First-principles data

compound; system; method; remark; smallest tungsten–chlorine internuclear separation (central atom to ligand) [angstrom]; largest W–Cl separation between centre and ligand [angstrom]; W–N interatomic distance [angstrom]; smallest Cl–W–Cl bond angle [°]; largest chlorine–tungsten–chlorine bond angle [°]; θ_min(Cl–W–N) [°]
gaseous WCl5(NiPr2)⁺; doublet, cation of: pentachloro(diisopropylamido)tungsten; ωB97X-D3(BJ); the ion is at best metastable; 2.211; 2.253; 2.234; 89; 176; 81